First-principles data

## TlIr3Sb2Te6 in No. 12, temperature: 300
Boltzmann equation in the hybrid HSE06 results
mean width of the phonons, as a share of their frequency, in HSE06 at 300 K: 3.2 %
share of the lattice thermal conductivity that is tunnelling between modes in HSE06 at 300 K: 3.00 %

## VOF in I4/m, temperature: 300
Boltzmann equation in the hybrid HSE06 results
mean width of the phonons, as a share of their frequency, in HSE06 at 300 K: 1.2 %
share of the lattice thermal conductivity that is tunnelling between modes at 300 K by the Boltzmann equation in HSE06: 2.12 %